PBEsol gives monoclinic AgAuCu₄ (C2/m) (under uniaxial strain of -0.5% in the [010] direction) a volume of 13 Å3/atom.